First-principles data

elementary step CH2CHCHCH2O* + * → CH2CHCHCHO* + H* on Rh(211) / r²SCAN+rVV10//rev-vdW-DF2 (remark: the same calculation in rev-vdW-DF2 missed its lab check; the slab's lower magnetic state isn't used) / activation barrier relative to the adsorbed reactant 0.41 eV
dissociation of adsorbed SiF2I into adsorbed SiFI and F on Ni/Si-terminated NiSi(010) (b < a < c setting) / r²SCAN+rVV10//rev-vdW-DF2 (remark: the same calculation in rev-vdW-DF2 missed its lab check) / activation barrier relative to the adsorbed reactant 0.47 eV
AlI4* ⟶ AlI3* + I* at the Al-terminated (110) facet of γ-phase TiAl / rev-vdW-DF2 (remark: this method missed its lab check; a reactant or product has no intact minimum) / activation barrier relative to the adsorbed reactant 0.04 eV
the reaction W((CH3)3CN)2(N(CH3)2)2* → W((CH3)3CN)2(CH3NCH2)(N(CH3)2)* + H* on Si-terminated tetragonal WSi2(112) / r²SCAN+rVV10//rev-vdW-DF2 (remark: the same calculation in rev-vdW-DF2 missed its lab check) / activation barrier relative to the adsorbed reactant 1.96 eV / E_a,app (from the gas-phase reactant) -1.26 eV
H transfer from adsorbed cyclo[CH2CH2CH2CHCHCH] to the Ru(0001) surface to form adsorbed chd, chd: 1,3-cyclohexadiene / optB88-vdW//rev-vdW-DF2 (remark: the same calculation in rev-vdW-DF2 missed its lab check) / activation barrier relative to the adsorbed reactant 0.56 eV
the reaction SiF3I* → SiF2I* + F* on Co/Si-terminated CoSi(100) / optB88-vdW//rev-vdW-DF2 (remark: the same calculation in rev-vdW-DF2 missed its lab check; the path may rise further; only an estimate, as no saddle converged) / activation barrier relative to the adsorbed reactant 0.75 eV / E_a,app (from the gas-phase reactant) -0.04 eV
dissociation of adsorbed CHNH2 into adsorbed NH2 and CH on the Si-terminated NiSi2(111) surface / rev-vdW-DF2 (remark: this method missed its lab check) / activation barrier relative to the adsorbed reactant 1.11 eV
the reaction NiO(Me-amd)* → NiO* + Me-amd* on Ni(111), Me-amd: N,N'-dimethylacetamidinate / RPBE//rev-vdW-DF2 / activation barrier relative to the adsorbed reactant 0.61 eV
conversion of adsorbed Cp to adsorbed CHCHCHCHCH on Mo(110) / r²SCAN+rVV10//rev-vdW-DF2 (remark: the same calculation in rev-vdW-DF2 missed its lab check) / activation barrier relative to the adsorbed reactant 0.65 eV
decomposition of adsorbed SiH(CH3)3 to adsorbed SiH(CH3)2 and adsorbed CH3 on the Co(0001) surface / RPBE//rev-vdW-DF2 (remark: it probably has a faster way to split; the reactant is unbound in this method, so this means little) / activation barrier relative to the adsorbed reactant 2.08 eV
reaction Al(Me-amd)I2* → Al(Me-amd)I* + I* on Al-terminated θ-CuAl2(001), Me-amd: N,N'-dimethylacetamidinate / optB88-vdW//rev-vdW-DF2 (remark: the same calculation in rev-vdW-DF2 missed its lab check) / activation barrier relative to the adsorbed reactant 0.08 eV / E_a,app (from the gas-phase reactant) -2.07 eV
bond-breaking step that turns adsorbed CHNH2 into adsorbed CHNH plus hydrogen adatom on Al/Sc-terminated Al3Sc(111) / optB88-vdW//rev-vdW-DF2 (remark: the same calculation in rev-vdW-DF2 missed its lab check) / activation barrier relative to the adsorbed reactant 1.20 eV
the reaction CHCHCHCHC* → CHCHCHC* + CH* on Al/Ni-terminated NiAl(110) / RPBE//rev-vdW-DF2 / activation barrier relative to the adsorbed reactant 1.67 eV
reaction Ir(Cp)* → Ir(cyclo[CCHCHCHCH])* + H* on Ir(211) / RPBE//rev-vdW-DF2 / activation barrier relative to the adsorbed reactant 0.78 eV
the reaction N(CH3)2* → CH3NCH2* + H* on N/Ti-terminated TiN(100) / rev-vdW-DF2 (remark: this method missed its lab check; the saddle has no imaginary mode on a rigid slab; the top lies below the separated reactants or products) / activation barrier relative to the adsorbed reactant 0.98 eV
reaction MoHCp2* → MoCp2* + H* on Mo/N-terminated β-Mo2N(001) / r²SCAN+rVV10//rev-vdW-DF2 (remark: the same calculation in rev-vdW-DF2 missed its lab check) / activation barrier relative to the adsorbed reactant 0.29 eV
the reaction CH2NH2* → CH2* + NH2* on Si/Ti-terminated C54-TiSi2(131) (axes a < b < c) / optB88-vdW//rev-vdW-DF2 (remark: the same calculation in rev-vdW-DF2 missed its lab check) / activation barrier relative to the adsorbed reactant 0.88 eV
reaction Ti(cyclo[CCHCHCHCH])Cl3* → TiCl3* + cyclo[CCHCHCHCH]* on Si-terminated TiSi(210) (axes b < c < a) / rev-vdW-DF2 (remark: this method missed its lab check; a bond is so stretched that an adsorbate may be little more than its pieces) / activation barrier relative to the adsorbed reactant 0.18 eV
the reaction CHNH2* → CNH2* + H* on W(110) / rev-vdW-DF2 (remark: this method missed its lab check) / activation barrier relative to the adsorbed reactant 0.29 eV
bond-breaking step that turns adsorbed CCHCHCHC into adsorbed CCHCHCC plus hydrogen adatom on Al/Rh-terminated RhAl(110) / r²SCAN+rVV10//rev-vdW-DF2 (remark: the same calculation in rev-vdW-DF2 missed its lab check) / activation barrier relative to the adsorbed reactant 1.78 eV
elementary step Ta(NH)Cl* → Ta(NH)* + Cl* on the N-terminated (10-11) surface of ε-phase TaN / RPBE//rev-vdW-DF2 / activation barrier relative to the adsorbed reactant 0.86 eV
PH2* dissociation to PH* + H* over the hexagonal MoSi2(10-11) surface with Si termination / r²SCAN+rVV10//rev-vdW-DF2 (remark: the same calculation in rev-vdW-DF2 missed its lab check; the surface itself rearranges; the saddle is mainly another motion than the bond's breaking) / activation barrier relative to the adsorbed reactant 0.84 eV
conversion of the ring species cyclo[CH(SiH2)CHCHCHCH]* to cyclo[CH(SiH)CHCHCHCH]* with release of H* onto Co/Si-terminated CoSi2(110) / optB88-vdW//rev-vdW-DF2 (remark: the same calculation in rev-vdW-DF2 missed its lab check; the saddle has no imaginary mode on a rigid slab) / activation barrier relative to the adsorbed reactant 0.36 eV
SiH2CH2CHCH2* -> SiHCH2CHCH2* + H* on PtSi(011) with Si termination, in the b < a < c setting / RPBE//rev-vdW-DF2 / activation barrier relative to the adsorbed reactant 0.26 eV
the reaction AlHI* → AlH* + I* on Al/Ir-terminated IrAl(110) / RPBE//rev-vdW-DF2 (remark: a bond is so stretched that an adsorbate may be little more than its pieces; the barrier may be far too high, as the path may not begin at the reactant's lowest pose; DFT didn't follow the whole path; the saddle is mainly another motion than the bond's breaking) / activation barrier relative to the adsorbed reactant 1.01 eV
scission of surface-bound Al(CH3)2Cl into surface-bound Al(CH3)Cl and CH3 on the Al/Co termination of CoAl(110) / r²SCAN+rVV10//rev-vdW-DF2 (remark: the same calculation in rev-vdW-DF2 missed its lab check; it probably has a faster way to split; the slab's lower magnetic state isn't used) / activation barrier relative to the adsorbed reactant 0.09 eV / E_a,app (from the gas-phase reactant) -1.63 eV
reaction SiHN(C(CH3)(NCH3))(CH3)* → SiN(C(CH3)(NCH3))(CH3)* + H* on Sc/Si-terminated ScSi(010) (axes c < a < b) / r²SCAN+rVV10//rev-vdW-DF2 (remark: the same calculation in rev-vdW-DF2 missed its lab check; the program warned about an electronic state) / activation barrier relative to the adsorbed reactant 0.45 eV
reaction Al(Me-amd)(CH3)2* → Al(Me-amd)(CH3)* + CH3* on Al-terminated RuAl(100), Me-amd: N,N'-dimethylacetamidinate / r²SCAN+rVV10//rev-vdW-DF2 (remark: the same calculation in rev-vdW-DF2 missed its lab check) / activation barrier relative to the adsorbed reactant 0.97 eV / E_a,app (from the gas-phase reactant) -0.94 eV
elementary step CH3C(N)NC(CH2)CH2O* + * → CH3C(N)NC(CH2)CH2* + O* on Cu(111) / RPBE//rev-vdW-DF2 / activation barrier relative to the adsorbed reactant 1.15 eV
splitting of chemisorbed SiClI3 into adsorbed SiClI2 and an iodine adatom on Si-terminated TaSi2(10-12) / rev-vdW-DF2 (remark: this method missed its lab check) / activation barrier relative to the adsorbed reactant 0.12 eV / E_a,app (from the gas-phase reactant) -0.61 eV
the reaction SiFI3* → SiFI2* + I* on Ni-terminated δ-Ni2Si(100) (axes b < a < c) / r²SCAN+rVV10//rev-vdW-DF2 (remark: the same calculation in rev-vdW-DF2 missed its lab check) / activation barrier relative to the adsorbed reactant 0.29 eV / E_a,app (from the gas-phase reactant) -1.68 eV